With a photodiode's simulation (drift-diffusion, with HSE06's gap and AMSET on r2SCAN's bands), we obtain for AlGeO3 in #162 a photodiode bandwidth of 8.75 GHz, a bandwidth-efficiency product of 8.75 GHz, a saturation current density of 560.9 A/cm² and a quantum efficiency at 193 nm of 100 %.